At the LAK on r²SCAN geometries level, an O atom (bonded to 1 In and 2 Ga; 3.28 Å from the defect) at an O vacancy (charge 0; the missing O was bonded to 3 In and 1 Zn; nearest metals In at 1.7 Å, Zn at 1.7 Å, In at 2.3 Å, In at 2.6 Å and Ga at 3.6 Å) in InGaZnO₄ (amorphous) (remark: such values missed their lab check; a learned potential made the glass) shows a ¹⁷O NMR quadrupolar coupling parameter C_Q of 5.17 MHz.

At the r2SCAN level, an O atom (bonded to 2 In, 1 Ga and 1 Zn; 3.51 Å from the defect) at interstitial H (charge -1; as H on metal; nearest metals In at 1.7 Å, Zn at 1.9 Å, Ga at 2.3 Å, Ga at 2.9 Å and In at 3.3 Å) in a-InGaZnO (In:Ga:Zn = 1:3:2) (remark: such values missed their lab check; a learned potential made the glass; usually not the lowest form at this charge) shows a ¹⁷O NMR quadrupolar coupling parameter C_Q of -2.78 MHz and an electric field gradient asymmetry parameter of 0.27.

According to HSE06 on r²SCAN geometries, an O atom (bonded to 3 Ga at 1.81 to 1.91 Å) in amorphous Ga2O3 (defect-free, quenched sample 1) (remark: such values missed their lab check; a learned potential made the glass) has a ¹⁷O NMR quadrupolar coupling parameter C_Q of 5.88 MHz.

According to r²SCAN with semicore states, an O atom (bonded to 1 In, 1 Ga and 2 Zn at 1.88 to 2.41 Å) in a-InGaZnO (In:Ga:Zn = 4:2:3) (pristine structure from quench run 2) (remark: such values missed their lab check; a learned potential made the glass) has a ¹⁷O NMR quadrupolar coupling parameter C_Q of 2.55 MHz.

At the HSE06 on r²SCAN geometries level, an O atom (bonded to 2 Ga and 1 Zn; 3.17 Å from the defect) at interstitial H (charge -1; as a hydroxyl; nearest metals Ga at 2.5 Å, Ga at 2.6 Å, Ga at 2.6 Å, In at 2.7 Å and Ga at 3.4 Å) in a-InGaZnO (In:Ga:Zn = 1:2:1) (remark: such values missed their lab check; a learned potential made the glass; metals trap two of the electrons, and in HSE06 such forms are almost never as stable as charge +1; includes a lasting rearrangement of the glass) shows a ¹⁷O NMR quadrupolar coupling parameter C_Q of 4.28 MHz.

At the HSE06 on r²SCAN geometries level, an O atom (neighbours Ga at 1.86 Å (which has 4 O), Zn at 1.99 Å (4 O), In at 2.17 Å (4 O), Zn at 2.21 Å (5 O); 3.74 Å from the defect) at an O vacancy (charge 0; the missing O was bonded to 2 In and 2 Zn; nearest metals Zn at 1.7 Å, In at 1.8 Å, In at 2.5 Å, Zn at 2.6 Å and Zn at 3.5 Å) in a-InGaZnO (In:Ga:Zn = 1:1:2) (remark: such values missed their lab check; a learned potential made the glass) shows a ¹⁷O NMR quadrupolar coupling parameter C_Q of 3.96 MHz and an electric field gradient asymmetry parameter of 0.59.

At the HSE06 on r²SCAN geometries level, an O atom (bonded to 3 In and 1 Zn; 3.09 Å from the defect) at an O vacancy holding one H (charge +1; as H on metal; the missing O was bonded to 3 In and 1 Ga; nearest metals Ga at 1.9 Å, In at 2.2 Å, In at 2.4 Å, In at 2.5 Å and Ga at 3.4 Å) in a-InGaZnO (In:Ga:Zn = 2:1:2) (remark: such values missed their lab check; a learned potential made the glass) shows a ¹⁷O NMR quadrupolar coupling parameter C_Q of 3.50 MHz.

At the r2SCAN level, an O atom (bonded to 2 In and 1 Ga at 1.83 to 2.15 Å) in a-InGaZnO (In:Ga:Zn = 3:1:1) (pristine structure from quench run 4) (remark: such values missed their lab check; a learned potential made the glass) shows a ¹⁷O NMR quadrupolar coupling parameter C_Q of 4.82 MHz and an electric field gradient asymmetry parameter of 0.79.

According to HSE06 on r²SCAN geometries, an O atom (bonded to 2 Ga and 2 Zn at 1.88 to 2.23 Å) in a-InGaZnO (In:Ga:Zn = 2:1:1) (pristine structure from quench run 1) (remark: such values missed their lab check; a learned potential made the glass) has a ¹⁷O NMR quadrupolar coupling parameter C_Q of 1.83 MHz.

According to r2SCAN, an O atom (bonded to 1 In, 1 Ga and 2 Zn; 3.50 Å from the defect) at interstitial H (charge +1; as a hydroxyl; nearest metals Ga at 2.7 Å, In at 2.8 Å, In at 2.8 Å, In at 2.8 Å and Zn at 2.9 Å) in amorphous In-Ga-Zn oxide (In:Ga:Zn = 3:1:2) (remark: such values missed their lab check; a learned potential made the glass; includes a lasting rearrangement of the glass; the sign means little, as η is near 1) has a ¹⁷O NMR quadrupolar coupling parameter C_Q of 2.40 MHz and an electric field gradient asymmetry parameter of 0.98.

At the r2SCAN level, an O atom (bonded to 3 In at 2.02 to 2.11 Å) in a-InGaZnO (In:Ga:Zn = 5:1:3) (pristine structure from quench run 2) (remark: such values missed their lab check; a learned potential made the glass) shows a ¹⁷O NMR quadrupolar coupling parameter C_Q of 4.28 MHz and an electric field gradient asymmetry parameter of 0.66.

At the LAK on r²SCAN geometries level, an O atom (bonded to 4 In at 2.15 to 2.42 Å) in a-InGaZnO (In:Ga:Zn = 10:1:1) (pristine structure from quench run 1) (remark: such values missed their lab check; a learned potential made the glass) shows a ¹⁷O NMR quadrupolar coupling parameter C_Q of -3.17 MHz.